r²SCAN run on In2AlN3 in I-4m2 finished: effective mass of electrons = 0.12 m₀
revPBE+D3(BJ) run on 3C-silicon carbide in No. 216, uniaxial [110] strain of -1% finished: effective mass of electrons = 0.29 m₀; vs measured: unstrained SiC (cubic, F-43m): electron mass 0.345 m_e (average mass at X valley)
GGA-PBEsol run on zincblende zinc sulfide in No. 216 finished: effective mass of electrons = 0.17 m₀; vs measured: electron mass 0.3 m_e (zincblende, 298 K)
GGA-PBE run on zinc-blende AlAs in F-43m, -2% uniaxial strain along [111] finished: effective mass of electrons = 0.32 m₀; vs measured: unstrained AlAs (zincblende, F-43m): electron mass 0.35 m_e (300 K)
PBE+D3 run on cubic BAs in F-43m finished: effective mass of electrons = 0.30 m₀
revPBE run on alpha-boron suboxide, (0001) biaxial strain, ε = -3% finished: effective mass of electrons = 0.33 m₀
GGA-PBEsol run on TiSiO4 (titanium orthosilicate) in No. 119 (remark: doubtful) finished: effective mass of electrons = 1.06 m₀
GGA-PBE run on ZnO (zinc oxide) in No. 216, +2% biaxial strain parallel to (001), zero out-of-plane strain finished: effective mass of electrons = 0.12 m₀; vs measured: unstrained ZnO (P63mc): electron mass 0.24 m_e (298 K)
r²SCAN run on Rb2NaRhF6 in No. 225, with the lattice vectors of K2NaRhF6 finished: effective mass of electrons = 2.05 m₀
GGA-PBEsol run on Cu3La2AlO6 in No. 12 (remark: doubtful) finished: effective mass of electrons = 0.93 m₀
PBE+D3 run on MgO in Fm-3m, +1.6% uniaxial strain along [001], other dimensions held finished: effective mass of electrons = 0.35 m₀
GGA-PBEsol run on rocksalt barium telluride, (001) biaxial strain, ε = +1% (remark: doubtful) finished: effective mass of electrons = 0.35 m₀
GGA-PBEsol run on YPS4 (yttrium thiophosphate) in No. 82 finished: effective mass of electrons = 1.39 m₀
revPBE run on ScYN2 in R3m (remark: doubtful) finished: effective mass of electrons = 0.95 m₀
LDA run on wurtzite aluminum nitride in No. 186, (0001) biaxial strain, ε = -2% finished: effective mass of electrons = 0.32 m₀
GGA-PBE run on rutile MgF2 in P42/mnm, -2% uniaxial strain along [001] finished: effective mass of electrons = 0.53 m₀